Simulation summary

| Crystal | Symmetry | Case | Theory | Remark | Magnetic moment per atom [μB/atom] |
|---|---|---|---|---|---|
| Co2Fe4Ti7 | C2/m | - | PBEsol | - | 0.26 |
| Fe3IrSi4 | R3 | - | r2SCAN | - | 0.39 |
| Ag3AlCo3 | R3m | - | PBEsol | - | 0.50 |
| Al2Co3Se6 | R3 | FM configuration | WC | - | 0.44 |
| Co2Mn3Ni2Pt | Fmm2 | (001) plane strained biaxially by -1.2% | HSEsol | doubtful: the run may have ended in a false, metastable or unconverged electronic or spin state | 0.00 |
| CrPbRh2 | I4/mmm | - | HSE06 | - | 0.00 |
| Ni3Ru5 | Im-3m | - | r2SCAN | - | 0.26 |
| Fe5MnPd2 | Pmmm | (001) plane strained biaxially by -1% | PBEsol | - | 2.20 |
| CoCuMn2Se4 | P-42m | - | PBEsol | doubtful | 0.75 |
| Mn4ZnGaC2 | P-6m2 | - | PBEsol+SOC | - | 1.00 |
| ClFe2IS2 | Pmm2 | - | rev-vdW-DF2 | - | 0.31 |
| Fe6Ge6Hf | P6/mmm | (10-10) plane strained biaxially by -2.4% | PBEsol | - | 0.52 |